Calculated properties

Within r²SCAN, Sc9Co4Ga3 (P4/mmm) is found to have a density of 4.92 g/cm³, an energy above competing phases of 34 meV/atom, a cohesive energy of 4.41 eV/atom and a states at Fermi level of 0.45 per eV per atom.

Within r²SCAN+rVV10, a (101)-oriented Ac2PtN3 surface (Immm) is found to have a surface energy of 1.57 J/m2.

Within r²SCAN, Ca7Ag16CdTe16 (P2/m) is found to have an electron mass in the lightest direction of 0.29 mₑ, an electron mass in the heaviest direction of 3.61 mₑ, an electrons' distance to the next band at their edge of 1.56 eV, an electrons' least distance to the next band, among the states near their edge of 1.44 eV, a distance from the electrons' edge to the other spin's of 0.00 eV and a hole mass in the lightest direction of 0.57 mₑ.

Within r²SCAN, Zr3Be4Si2 (P-3m1) is found to have a shear modulus of 98 GPa and a Young's modulus of 237 GPa.

The Ag_i defect in Sc2TeSe2 (Fddd) was studied in r²SCAN+rVV10 (remark: may include the filling of a band), where its binding energy of one added Ag atom equals -0.84 eV.

Within r²SCAN+rVV10, a (100)-oriented Rh2IrS4 surface (C2/m) is found to have a work function of 5.78 eV.

Hf2ZrO6 (P21/c) was studied in HSE06, where its calculated least direct gap equals 5.44 eV, its density equals 8.65 g/cm³ and its energy above competing phases equals 0 meV/atom.

Within r²SCAN, Bi3CuW3TeO16 (P1) is found to have a density of 8.13 g/cm³, an energy above competing phases of 23 meV/atom and a cohesive energy of 5.20 eV/atom.